DFT results

crystal & case & theory & remark & EA_ad [eV] \\
\hline
gaseous SiHMeCl2 & name: dichloro(methyl)silane & PBE0-D3(BJ)//ωB97X-D3(BJ) & this method's mean absolute error is over its lab check's limit; the ion is at best metastable & 0.14 \\